amorphous Ga-Zn oxide (Ga:Zn = 1:5), Zn atom (neighbours O at 1.92 and 2.05 Å; H at 1.77 Å; nearest metal Zn at 2.35 Å; 1.53 Å from the defect) at an O vacancy with one H 2.6 Å away (charge -1; as H on metal; the missing O was bonded to 1 Ga and 2 Zn; the metals nearest to the vacant site are Zn at 1.4 Å, Zn at 1.5 Å, Zn at 1.8 Å, Ga at 2.5 Å and Zn at 2.9 Å) by r2SCAN (remark: such values missed their lab check; a learned potential made the glass; it may ionize in a larger cell; metals trap two of the electrons, and in HSE06 such forms are almost never as stable as charge +1; the sign means little, as η is near 1) -> nuclear quadrupole coupling constant C_Q of ⁶⁷Zn -19.5 MHz, quadrupolar asymmetry 0.92
amorphous In-Zn oxide (In:Zn = 1:5), Zn atom (bonded to 4 O; 2.98 Å from the defect) at an O vacancy with one H 3.5 Å away (charge -1; as H on metal; the missing O was bonded to 1 In and 3 Zn; the metals nearest to the vacant site are In at 1.6 Å, Zn at 1.9 Å, Zn at 2.6 Å, Zn at 2.6 Å and Zn at 3.0 Å) by LAK on r2SCAN geometries (remark: such values missed their lab check; a learned potential made the glass; metals trap two of the electrons, and in HSE06 such forms are almost never as stable as charge +1; includes a lasting rearrangement of the glass) -> nuclear quadrupole coupling constant C_Q of ⁶⁷Zn -22.9 MHz
a-InZnO (In:Zn = 1:2), Zn atom (bonded to 3 O and 1 H; to 3 O without the defect; 1.70 Å from the defect) at an O vacancy holding one H (charge +1; as H on metal; the missing O was bonded to 1 In and 3 Zn; nearest metals Zn at 1.9 Å, Zn at 2.0 Å, In at 2.3 Å, Zn at 2.6 Å and Zn at 3.4 Å) by LAK on r2SCAN geometries (remark: such values missed their lab check; a learned potential made the glass; the sign means little, as η is near 1) -> nuclear quadrupole coupling constant C_Q of ⁶⁷Zn 26.5 MHz